First-principles data

C-type scandium(III) oxide, (110) slab, outermost layer Sc, subsurface 3 O, from the bulk band edges | r2SCAN | ionization potential 5.8 eV
Rb2Cu(H2P2O7)2·2H2O in P-1, #2, (010) slab, outermost layer a half layer of O, subsurface H, from the bulk band edges | r2SCAN | ionization potential 6.6 eV
CsMnF4 in P4/n, #85, (001) slab, outermost layer a half layer of Cs, subsurface Cs, from the bulk band edges | r2SCAN+U | ionization potential 4.9 eV
zinc-blende cadmium(II) telluride, (100) slab, outermost layer a half layer of Cd, subsurface Te, from the bulk band edges | r2SCAN+rVV10 | ionization potential 5.3 eV; vs expt.: CdTe (F-43m): ionisation energy = 5.78 eV
Rb2LiGaF6 in R-3m, #166, (0001) slab, outermost layer a half layer of Li, subsurface Rb, from the bulk band edges | r2SCAN | ionization potential 7.4 eV
Cd3BeS4 in I-42m, #121, (001) slab, outermost layer a half layer of Cd, subsurface 2 S, from the bulk band edges | HSE06 | ionization potential 6.0 eV
Ca2HfSnN4 in P2/m, #10, (111) slab, outermost layer 2 N, subsurface Ca2HfSn, from the bulk band edges | r2SCAN | ionization potential 3.8 eV
Cu2CdSiSeS3 in Cm, #8, (010) slab, outermost layer Cu, subsurface S, from the bulk band edges | HSE06 | ionization potential 6.3 eV
monoclinic potassium gadolinium double tungstate, (11-2) slab, outermost layer 2 O, subsurface O, from the bulk band edges | HSE06 | ionization potential 8.3 eV
stannite AZTS, (101) slab, outermost layer a half layer of Zn, subsurface S, from the bulk band edges | HSE06 | ionization potential 6.2 eV
yttrium oxide fluoride (YOF) in Pnma, #62, (100) slab, outermost layer F, subsurface Y, from the bulk band edges | HSE06 | ionization potential 6.4 eV
RbH2I3O9 in P1, #1, (001) slab, outermost layer IO (out of IO2), subsurface H (out of HI) and O, from the bulk band edges | r2SCAN | ionization potential 6.3 eV
C9H10AgNO2 in P2_1, #4, (011) slab, outermost layer a half layer of H, subsurface H, from the bulk band edges | r2SCAN+rVV10 | ionization potential 5.2 eV
LuAG (lutetium aluminum garnet), (100) slab, outermost layer a half layer of LuAl, subsurface 2 O, from the bulk band edges | HSE06 | ionization potential 7.8 eV
CaGa4O7 in C2/c, #15, (100) slab, outermost layer O, subsurface Ga, from the bulk band edges | HSE06 | ionization potential 8.0 eV
Al4Sb3As in P-43m, #215, (110) slab, outermost layer Al2SbAs, subsurface Al, from the bulk band edges | HSE06 | ionization potential 5.2 eV
BaZnMo2O8 in P-3m1, #164, (01-12) slab, outermost layer 2 O, subsurface O, from the bulk band edges | r2SCAN | ionization potential 7.9 eV
BeCdGe2P4 in I-4, #82, (001) slab, outermost layer a half layer of P, subsurface BeGe, from the bulk band edges | r2SCAN | ionization potential 5.7 eV
YMoB4 in Pbam, #55, (211) slab, outermost layer YMoB4, subsurface YMoB4, from the bulk band edges | r2SCAN | ionization potential 4.2 eV
La2AgF8 in C2/m, #12, (110) slab, outermost layer F, subsurface Ag, from the bulk band edges | r2SCAN | ionization potential 7.3 eV
ilmenite-type zinc metagermanate, (10-14) slab, outermost layer O, subsurface 2 O, from the bulk band edges | r2SCAN | ionization potential 8.0 eV
Mg2Ge2As3P in C2, #5, (100) slab, outermost layer a half layer of As, subsurface MgGe, from the bulk band edges | r2SCAN | ionization potential 5.4 eV
UH8C14O6 in C2/m, #12, (100) slab, outermost layer O, subsurface 4 H, from the bulk band edges | HSE06 | ionization potential 6.8 eV
MgNiO2 in P4/mmm, #123, (110) slab, outermost layer MgNiO2, subsurface MgNiO2, from the bulk band edges | HSE06 | ionization potential 5.7 eV
half-Heusler titanium nickel stannide, (110) slab, outermost layer TiNiSn, subsurface TiNiSn, from the bulk band edges | HSE06 | ionization potential 4.7 eV
B-tantalum(V) oxide, (100) slab, outermost layer O, subsurface Ta, from the bulk band edges | r2SCAN | ionization potential 8.1 eV
HgCd2O3 in R-3m, #166, (10-14) slab, outermost layer O, subsurface Cd, from the bulk band edges | HSE06 | ionization potential 6.0 eV
Al2Si4O10(O2) in P-1, #2, (001) slab, outermost layer 2 O, subsurface O, from the bulk band edges | HSE06 | ionization potential 8.5 eV
LaSeF in P63/mmc, (0001) surface, ending in half a plane of Se over LaF, from the bulk band edges | HSE06 | ionization potential 7.2 eV
ScRhO3 in P2_1/c, #14, (001) slab, outermost layer a half layer of O, subsurface Sc, Sc, 2 O, 2 O, 4 Rh, 2 O, 2 O, Sc, Sc and 4 O, from the bulk band edges | HSE06 | ionization potential 5.8 eV
4H-carborundum, (10-10) slab, outermost layer SiC, subsurface Si2C2, from the bulk band edges | HSE06 | ionization potential 6.2 eV; vs expt.: SiC (phase not stated): ionisation energy = 6.5 eV (approximate value)
beta-MoSi2 in P6222, (10-10) surface, ending in half a plane of Si over Mo, from the bulk band edges | r2SCAN | ionization potential 4.2 eV